Task: estimate the r²SCAN+rVV10 result for the etch step (*Ge)3Ge(CH3) + HCl(g) → (*Ge)2GeCl(CH3) + *GeH (HCl breaking the Ge-Ge back bond) on Ge(111) whose top-layer Ge atoms each carry one H (surface unit cell of 1.25 nm²).
Answer: equilibrium length of the newly formed Ge-Cl bond in the optimized product structure 2.22 Å and equilibrium length of the newly formed Ge-H bond in the optimized product structure 1.53 Å